According to optPBE-vdW, Ga2Te3 (space group I41md) (-0.75% (001) biaxial strain) has an E_strain of 0.766 meV/atom and a mean biaxial stress (tension positive) of -0.407 GPa.

According to PBEsol, GeSi3C3Sn (space group Cm) (+1% (010) biaxial strain) has an E_strain of 2.706 meV/atom and a mean biaxial stress (tension positive) of 3.218 GPa.

At the PBEsol level, HgMoO4 (space group C2/c) (+1.2% (100) biaxial strain) shows an E_strain of 0.959 meV/atom and a mean biaxial stress (tension positive) of 0.920 GPa.

According to LDA, CdAlSbSe (space group R3m) (-3.6% (0001) biaxial strain) has an E_strain of 25.54 meV/atom and a mean biaxial stress (tension positive) of -4.253 GPa.

According to PET-OMat-S+D3(BJ) (machine-learned potential), ZrS3 (space group P21/m) (+1% uniaxial strain along [100]) has an E_strain of 0.678 meV/atom and a uniaxial stress (tension positive) of 1.058 GPa.

According to PBEsol, Cs2Pd2PtSe4 (space group Fmmm) (+1.5% biaxial strain in the (010) plane) has an E_strain of 1.189 meV/atom and a mean biaxial stress (tension positive) of 0.438 GPa.

According to r2SCAN, Ag3TiF7 (space group R3m) (-2% [11-20] uniaxial strain) has an E_strain of 0.837 meV/atom and a uniaxial stress (tension positive) of -1.044 GPa.

At the PBEsol level, rhombohedral Al4C3 (space group R-3m) (-3% uniaxial strain along [1-100]) shows an E_strain of 9.558 meV/atom and a uniaxial stress (tension positive) of -8.809 GPa.

At the PET-OMat-S (machine-learned potential) level, Mn2CoZn (space group P4mm) (-1.5% (100) biaxial strain) shows an E_strain of 1.276 meV/atom and a mean biaxial stress (tension positive) of -2.007 GPa.

According to PBEsol, Ge4SSeTe2 (space group R3m) ((0001) biaxial strain, ε∥ = -1.5%, ε⊥ = 0) has an E_strain of 4.685 meV/atom and a mean biaxial stress (tension positive) of -2.217 GPa.

According to PET-OMat-S (machine-learned potential), Hf2Mn3Ga (space group R-3m) (+0.5% (0001) biaxial strain) has an E_strain of 0.661 meV/atom and a mean biaxial stress (tension positive) of 1.448 GPa.

According to PBEsol, NaGeCl3 (space group R3c) (+0.75% (0001) biaxial strain) has an E_strain of 0.177 meV/atom and a mean biaxial stress (tension positive) of 0.138 GPa.

At the PET-MAD-S 1.6 (machine-learned potential) level, Ga2At3 (space group I41/amd) (-1.5% biaxial strain in the (110) plane) shows an E_strain of 1.490 meV/atom and a mean biaxial stress (tension positive) of -0.426 GPa.

At the rev-vdW-DF2 level, 3R-WS2 (space group R3m) (+1% uniaxial strain along [11-20]) shows an E_strain of 1.180 meV/atom and a uniaxial stress (tension positive) of 2.191 GPa.

According to rigid-ion Morse (force field), rock-salt BaO (+2.4% (001) biaxial strain) has an E_strain of 10.21 meV/atom and a mean biaxial stress (tension positive) of 3.059 GPa.

At the PBEsol level, ZnS (space group P3m1) (+1% (11-20) biaxial strain) shows an E_strain of 1.698 meV/atom and a mean biaxial stress (tension positive) of 1.412 GPa.